Calculated properties

1. monoclinic BiSbTe3 in Cm: r2SCAN+rVV10 calculated band gap 0.25 eV
2. hexagonal ordered Hf0.5Zr0.5N in P-6m2, +1.5% equibiaxial strain in (10-10): vdW-DF-C09 calculated band gap 0.00 eV
3. hexagonal tungsten(IV) sulfide (WS2) in P63/mmc, +4.5% equibiaxial strain in (0001): HSE06@PBE (remark: doubtful: the step to a band edge, which was taken from another method's bands, may not hold here) calculated band gap 0.91 eV; vs experiment: unstrained WS2 (P63/mmc): band gap 1.4 eV (bulk, indirect)
4. orthorhombic Hf2O6PbSr in Pmm2, +3% equibiaxial strain in (001): PBE0@PBE calculated band gap 5.11 eV
5. rhombohedral barium metatitanate in R3m, biaxially strained by +3% in the (0001) plane, cell otherwise fixed: PBE0 calculated band gap 4.92 eV; vs experiment: unstrained BaTiO3 (tetragonal, P4mm): band gap 3.3 eV
6. tetragonal O6PbSn2Sr in I-42m: WC calculated band gap 1.31 eV
7. AlN in Fm-3m, +2.4% shear strain between [001] and [110]: HSE06@PBE calculated band gap 5.72 eV; vs experiment: unstrained AlN (phase not stated): band gap 6.2 eV (extrapolated to 0 K, Varshni fit)
8. monoclinic MoSi6W2 in C2/m, -0.75% equibiaxial strain in (001): DFT-PBEsol calculated band gap 0.00 eV
9. cubic gallium mononitride (GaN) in Fm-3m, in the unit cell of ScN: WC calculated band gap 0.00 eV; vs experiment: unstrained GaN (phase not stated): band gap 3.5 eV (300 K, direct, approximate)
10. orthorhombic Cl3S2SbSn2 in Cmc21: HSE06@PBE calculated band gap 1.39 eV
11. hexagonal AlGaIn2S6 in P-6m2: DFT-r2SCAN calculated band gap 0.58 eV
12. CuPt-ordered In0.5Ga0.5P, -1.2% equibiaxial strain in (10-10): RPBE calculated band gap 0.69 eV; vs experiment: unstrained In0.5Ga0.5P (CuPt-ordered, R3m): band gap 1.85 eV (298 K, ordered alloy, smallest gap observed)